{"compound": "Cs2V5O13", "space_group": "I4mm", "system": "(1 1 2) slab", "method": "r²SCAN+U", "surface energy γ [J/m²]": 0.42}
{"compound": "PdSc4O8", "space_group": "Cmmm", "system": "(101) surface", "method": "r²SCAN+U+rVV10", "surface energy γ [J/m²]": 0.49}
{"compound": "TiCu3", "space_group": "P4/nmm", "system": "(103) surface", "method": "r2SCAN meta-GGA", "surface energy γ [J/m²]": 1.92}
{"compound": "ZnAl2GeN4", "space_group": "I-42m", "system": "(102) surface", "method": "r²SCAN+rVV10", "surface energy γ [J/m²]": 2.52}
{"compound": "Pd4S", "space_group": "P-421c", "system": "(210) surface", "method": "RPBE", "surface energy γ [J/m²]": 0.81}
{"compound": "Ta2Mn", "space_group": "I4/mmm", "system": "(1 0 5) slab, non-spin-polarized", "method": "r2SCAN meta-GGA", "surface energy γ [J/m²]": 3.10}
{"compound": "LaPO", "space_group": "Cmcm", "system": "(1 3 0) slab", "method": "r2SCAN meta-GGA", "surface energy γ [J/m²]": 0.71}
{"compound": "Rh16Pt7Ge", "space_group": "Cm", "system": "(0 1 0) slab", "method": "r2SCAN meta-GGA", "surface energy γ [J/m²]": 2.38}
{"compound": "Cu5Au4Al", "space_group": "P-1", "system": "(0 1 -1) slab", "method": "r2SCAN meta-GGA", "surface energy γ [J/m²]": 1.24}
{"compound": "CuAlSnSe4", "space_group": "I-4", "system": "(110) surface", "method": "r2SCAN meta-GGA", "surface energy γ [J/m²]": 0.59}
{"compound": "Ni4AlGe3", "space_group": "Cm", "system": "(3 1 -2) slab, non-spin-polarized", "method": "r2SCAN meta-GGA", "surface energy γ [J/m²]": 1.56}
{"compound": "MgHg2Cd2Se5", "space_group": "I-4m2", "system": "(100) surface", "method": "r²SCAN+rVV10", "surface energy γ [J/m²]": 0.43}
{"compound": "SrPt4P6", "space_group": "C2/c", "system": "(1 1 0) slab", "method": "r2SCAN meta-GGA", "remark": "may be polar", "surface energy γ [J/m²]": 1.36}
{"compound": "Mg3Nb6O11", "space_group": "P-3m1", "system": "(10-10) slab", "method": "r2SCAN meta-GGA", "surface energy γ [J/m²]": 1.76}
{"compound": "Mg3Zn3Ga8", "space_group": "Immm", "system": "(013) surface", "method": "r2SCAN meta-GGA", "remark": "perhaps lowered by a distortion", "surface energy γ [J/m²]": 0.69}
{"compound": "Cu2GeTe2Se", "space_group": "Imm2", "system": "(1 1 2) slab", "method": "r²SCAN+rVV10", "surface energy γ [J/m²]": 0.52}
{"compound": "HfTi2Ge", "space_group": "Cmcm", "system": "(111) surface", "method": "r2SCAN meta-GGA", "surface energy γ [J/m²]": 2.05}
{"compound": "Nb3Si2", "space_group": "P4/mbm", "system": "(2 2 1) slab", "method": "r2SCAN meta-GGA", "surface energy γ [J/m²]": 2.22}
{"compound": "Cs2(NO2)(NO3)", "space_group": "Ima2", "system": "(1 0 0) slab", "method": "r2SCAN meta-GGA", "surface energy γ [J/m²]": 0.21}
{"compound": "Ca3YTe4", "space_group": "Cmmm", "system": "(0 1 0) slab", "method": "r²SCAN+rVV10", "surface energy γ [J/m²]": 0.51}
{"compound": "Mg8Ga16Si8As31P", "space_group": "Cm", "system": "(010) surface", "method": "r2SCAN meta-GGA", "surface energy γ [J/m²]": 0.72}
{"compound": "Ag2BeSiS4", "space_group": "I-4", "system": "(1 0 0) slab", "method": "r²SCAN+rVV10", "surface energy γ [J/m²]": 0.77}
{"compound": "CaTi11B24", "space_group": "R-3m", "system": "(10-11) slab", "method": "r2SCAN meta-GGA", "surface energy γ [J/m²]": 2.90}
{"compound": "MgCrO4", "space_group": "I41/a", "system": "(0 0 1) slab, non-spin-polarized", "method": "r2SCAN meta-GGA", "surface energy γ [J/m²]": 0.24}